compound	space group	case	functional	remark	result
Mo$_4$C$_3$Si	#25	$\mathrm{Ga_{Si}}$, 1 in 4	DFT-LDA	-	density of states within about 0.4 eV of the Fermi level 0.401 states/eV per atom
TiZr$_2$O$_4$	#69	-	r2SCAN+rVV10	-	density of states within about 0.4 eV of the Fermi level 0.328 states/eV per atom
Sc$_3$Mg$_5$	#65	neutral $\mathrm{V_{Sc}}$ (14-fold site), 32-atom cell	AM05	-	density of states within about 0.4 eV of the Fermi level 0.926 states/eV per atom
MgRh2In	Fm-3m	Ag substituting for Mg, 25% Ag	BLYP	-	density of states within about 0.4 eV of the Fermi level 0.531 states/eV per atom
Sn$_6$GeSi$_3$	#160	-	vdW-DF2	doubtful	density of states within about 0.4 eV of the Fermi level 0.129 states/eV per atom
AlZn$_3$Ca$_2$	#8	$\mathrm{Ag_{Zn}}$ (site 1 of 3), 8.33% Ag	r2SCAN meta-GGA	-	density of states within about 0.4 eV of the Fermi level 0.450 states/eV per atom
Ti$_3$Se$_5$	#2	-	r2SCAN-L	-	density of states within about 0.4 eV of the Fermi level 0.651 states/eV per atom
luzonite (Cu$_3$AsS$_4$)	-	$\mathrm{Ag_{As}}$, 1 in 4	HSE06 hybrid DFT	-	density of states within about 0.4 eV of the Fermi level 0.264 states/eV per atom
Al$_2$NbTi$_5$C$_4$	#156	-	DFT (PBEsol)	-	density of states within about 0.4 eV of the Fermi level 0.334 states/eV per atom
Rh$_6$HfSi$_4$	#187	-	DFT-LDA	-	density of states within about 0.4 eV of the Fermi level 0.411 states/eV per atom
SnGaZnSb$_3$	#44	neutral $\mathrm{Sb_{Sn}}$, 30-atom cell	HSE06 hybrid DFT	-	density of states within about 0.4 eV of the Fermi level 0.102 states/eV per atom
TiCu3S4	P-43m	neutral Ti vacancy, 32-atom cell	HSE06 hybrid DFT	-	density of states within about 0.4 eV of the Fermi level 0.459 states/eV per atom
fluorite-type Sn$_2$Pt	#225	$\mathrm{Ir_{Pt}}$, 1 in 8	vdW-DF3-opt1	doubtful	density of states within about 0.4 eV of the Fermi level 0.334 states/eV per atom
V$_2$ZnO$_4$	#160	neutral $\mathrm{Vac_{Zn}}$ (4-fold site), 28-atom cell	DFT (PBEsol)	-	density of states within about 0.4 eV of the Fermi level 0.587 states/eV per atom; spin polarisation near the Fermi level 82.60 %; net spin moment of the cell 14 μB; largest spin moment on one atom 1.497 μB
InAgAu$_2$Y$_3$Mg$_2$	#8	$\mathrm{Pt_{Au}}$, 1 in 6	DFT (PBEsol)	-	density of states within about 0.4 eV of the Fermi level 0.662 states/eV per atom
Al$_2$La$_3$	#127	$\mathrm{Ga_{Al}}$, 12.5% Ga	r2SCAN+D3(BJ)+SOC	-	density of states within about 0.4 eV of the Fermi level 1.081 states/eV per atom
NiRuSi	#156	$\mathrm{Mn_{Ni}}$ (next to 3 Ni, 6 Ru and 5 Si), 1 in 12	r2SCAN+rVV10	-	density of states within about 0.4 eV of the Fermi level 0.540 states/eV per atom; spin polarisation near the Fermi level 0.20 %; net spin moment of the cell 3.111 μB; largest spin moment on one atom 3.265 μB
CuNi$_3$	#123	$\mathrm{Pd_{Cu}}$, 1 in 8	DFT (PBEsol)	-	density of states within about 0.4 eV of the Fermi level 1.306 states/eV per atom; spin polarisation near the Fermi level -56.68 %; net spin moment of the cell 13.78 μB; largest spin moment on one atom 0.663 μB
Ag$_2$Pd$_5$La	#12	$\mathrm{Au_{Pd}}$ (next to 4 Ag, 2 La and 6 Pd), 1 in 20	HSE06 hybrid DFT	doubtful: the average over energy may be far from the value at the Fermi level itself, and can even change the other way	density of states within about 0.4 eV of the Fermi level 0.170 states/eV per atom
Ba8RhPtAg2	P2/m	neutral Ba vacancy (next to 2 Ag and 1 Rh), 24-atom cell	r2SCAN meta-GGA	-	density of states within about 0.4 eV of the Fermi level 0.663 states/eV per atom
enargite-type Cu$_3$SbS$_4$	-	$\mathrm{Ta_{Sb}}$, 1 in 4	HSEsol	-	density of states within about 0.4 eV of the Fermi level 0.015 states/eV per atom
L12 Cu$_3$Pd	-	$\mathrm{Ir_{Cu}}$, 1 in 24	r2SCAN+D3(BJ)-ATM	-	density of states within about 0.4 eV of the Fermi level 0.403 states/eV per atom
Ni$_5$Co$_7$	#25	neutral $\mathrm{V_{Co}}$ (site 1 of 5), 36-atom cell	DFT (PBEsol)	-	density of states within about 0.4 eV of the Fermi level 1.168 states/eV per atom; spin polarisation near the Fermi level -62.50 %; net spin moment of the cell 42.72 μB; largest spin moment on one atom 1.746 μB
MoHf$_4$Ge$_3$	#140	-	DFT (PBEsol)	-	density of states within about 0.4 eV of the Fermi level 0.542 states/eV per atom; shear modulus (Hill average) 74.36 GPa; Young's modulus (Hill average) 193.3 GPa; elastic constant C11 300.6 GPa; elastic constant C12 118.7 GPa; elastic constant C13 82.69 GPa